First-principles data

r²SCAN+U run on La2MnRhO6 in C2/m finished: formation energy = -2.72 eV atom⁻¹
r2SCAN run on Ti5TaRh6 in Immm, #71 finished: formation energy = -0.78 eV atom⁻¹
r²SCAN+rVV10 run on ZrTeS in C2/m, #12 finished: formation energy = -1.42 eV atom⁻¹
r²SCAN+rVV10 run on Cs2RbInP2 in Ibam finished: formation energy = -0.55 eV atom⁻¹
r²SCAN+rVV10 run on RbTlBiBr6 in P312, #149 finished: formation energy = -0.99 eV atom⁻¹
r²SCAN+U run on Ca2FeO4 in I4_1/acd, #142 finished: formation energy = -2.53 eV atom⁻¹
r2SCAN run on Hf4CuC2 in Cmcm finished: formation energy = -0.69 eV atom⁻¹
r2SCAN run on Hf2ZrNi2Rh2As4 in Pm, #6 finished: formation energy = -0.86 eV atom⁻¹